DFT results

In4SnBi4 (I4/m) | r2SCAN+rVV10 | EFG tensor eigenvalue Vzz for Bi: 11.7 ×10²¹ V/m² | η of the EFG at Bi: 0.24 | magnitude of the Bi quadrupole coupling constant: 120 MHz | highest NQR transition frequency for Bi: 19.8 MHz
Ca8Zn2Ga (C2/m) | r²SCAN | EFG tensor eigenvalue Vzz for Zn: -2.40 ×10²¹ V/m² | η of the EFG at Zn: 0.41 | magnitude of the Zn quadrupole coupling constant: 7.09 MHz | highest NQR transition frequency for Zn: 2.06 MHz | EFG tensor eigenvalue Vzz for Ga: 2.98 ×10²¹ V/m² | η of the EFG at Ga: 0.56
BaLa2CoO5 (barium lanthanum cobalt oxide) (Immm) | r2SCAN+U | EFG tensor eigenvalue Vzz for Ba: 8.01 ×10²¹ V/m² | η of the EFG at Ba: 0.82 | magnitude of the Ba quadrupole coupling constant: 45.7 MHz | highest NQR transition frequency for Ba: 25.3 MHz | EFG tensor eigenvalue Vzz for La: -10.9 ×10²¹ V/m² | η of the EFG at La: 0.54
CaCuSi3 (I4mm) | r²SCAN | EFG tensor eigenvalue Vzz for Ca: 0.69 ×10²¹ V/m² | η of the EFG at Ca: 0.00 | magnitude of the Ca quadrupole coupling constant: 0.685 MHz | highest NQR transition frequency for Ca: 0.147 MHz | EFG tensor eigenvalue Vzz for Cu: -1.93 ×10²¹ V/m² | η of the EFG at Cu: 0.00
CeZnGa (P63/mmc) | r²SCAN | EFG tensor eigenvalue Vzz for Zn: 8.33 ×10²¹ V/m² | η of the EFG at Zn: 0.03 | magnitude of the Zn quadrupole coupling constant: 24.6 MHz | highest NQR transition frequency for Zn: 7.37 MHz | EFG tensor eigenvalue Vzz for Ga: 2.57 ×10²¹ V/m² | η of the EFG at Ga: 0.05
MgZn3Sb3 (magnesium zinc antimonide) (R-3) | r²SCAN | EFG tensor eigenvalue Vzz for Mg: 0.07 ×10²¹ V/m² | η of the EFG at Mg: 0.00 | magnitude of the Mg quadrupole coupling constant: 0.328 MHz | highest NQR transition frequency for Mg: 0.098 MHz | EFG tensor eigenvalue Vzz for Zn: 1.49 ×10²¹ V/m² | η of the EFG at Zn: 0.63
La-Rh-Al compound La2Rh2Al (Cmce) | r²SCAN | EFG tensor eigenvalue Vzz for Al: 3.22 ×10²¹ V/m² | η of the EFG at Al: 0.81 | magnitude of the Al quadrupole coupling constant: 11.4 MHz | highest NQR transition frequency for Al: 3.12 MHz
MgNb4VO12 (magnesium niobium vanadium oxide) (P1) | r2SCAN+U | EFG tensor eigenvalue Vzz for Mg: 0.64 ×10²¹ V/m² | η of the EFG at Mg: 0.29 | magnitude of the Mg quadrupole coupling constant: 3.06 MHz | highest NQR transition frequency for Mg: 0.903 MHz | EFG tensor eigenvalue Vzz for V: 1.04 ×10²¹ V/m² | η of the EFG at V: 0.22